DFT results

* 4H-SiC, phosphorus substitutional on carbon (P$_\text{C}$), 4H structure, k site of the C sublattice, defect charge +1: PBEsol (partly with r²SCAN force constants) + T-matrix (remark: not checked against measurements; the defect's scattering is probably a little low; a weak resonance can come from the cell's size) resonant phonon-scattering frequency 6.7 THz